Computed values

SCAN predicts that rhombohedral V$_2$WTa$_2$ intermetallic (R-3m) has an average DOS within approximately ±0.2 eV of the Fermi level of 1.291 states/eV per atom.
AM05 predicts that NiSn (P213) has an average DOS within approximately ±0.2 eV of the Fermi level of 0.428 states/eV per atom.